Simulation summary

Q: What does r2SCAN+rVV10 give for an isolated slab of 2 cation layers cut parallel to the (100) plane of β-Ga2O3 (space group C2/m) (12.2 x 3.0 x 5.8 Å reference cell for hkl, uncovered surfaces) (remark: not checked against measurements)?
A: The ⟨q_Bader⟩ of cations in cation layer 1 (surface layer = 1, average of both faces) is 1.93 e.

Q: What does harmonic transition-state theory on rev-vdW-DF2 give for CH3CHCH2* dissociation to CH3CHCH* + H* at the (110) surface of molybdenum (remark: this method missed its lab check on barriers)?
A: The log₁₀ of the forward rate constant kf (s⁻¹) at 200 °C is 10.2, the log₁₀ of the forward rate constant kf (s⁻¹) at 300 °C is 10.8, the log₁₀ of the forward rate constant kf (s⁻¹) at 400 °C is 11.2, the log10 of the backward rate constant in site⁻¹ s⁻¹ at 300 °C and unit coverages is 5.0 and the log10 of the reactive sticking probability at 300 °C is 0.0.

Q: What does B3LYP-D4/C-PCM with no outer waters give for [In(C2O4)2(H2O)2]- in aqueous media (distorted octahedral, singlet, ligand bound by 4 carboxyl O; ligand, in any protonation state: oxalate)?
A: The min. In–O bond length (ligand carboxyl O) is 2.154 Å, the In–O(ligand carboxyl) bond length (max.) is 2.169 Å and the In–O(water) bond distance is 2.249 Å.

Q: What does transition-state theory on rev-vdW-DF2//r2SCAN+rVV10 give for the reaction PhNMe2 → C8H10N* + H* (by C-H scission; PhNMe2 = N,N-dimethylaniline) on Cu (111), bare (10 Pa gas pressure, 0.88 nm² cell) (remark: this method missed its lab check on sticking probabilities)?
A: The Arrhenius activation energy for reaction from the adsorbed state (250 °C) is 0.97 eV, the log10 of the surface reaction rate constant relative to the adsorbed state, k in s⁻¹, T = 250 °C is 3.1, the log10 of the rate constant of the reverse reaction in s⁻¹ at 250 °C is 8.7 and the log10 γ (γ = reaction probability per collision) at 250 °C is -5.7.